individual cobalt adatom on a two-monolayer pseudomorphic silver film on Mo(110)
functional: transition-state theory on PBEsol with r2SCAN+rVV10's prefactor
remark: not checked against measurements; the added element's arrangement is assumed
rate per path of hopping in the second easiest direction (25 °C): 35000 s⁻¹
rate per path of hopping in the second easiest direction (100 °C): 1.4e+06 s⁻¹
rate per path of hopping in the second easiest direction (250 °C): 9.3e+07 s⁻¹
rate per path of hopping in the second easiest direction (400 °C): 9.5e+08 s⁻¹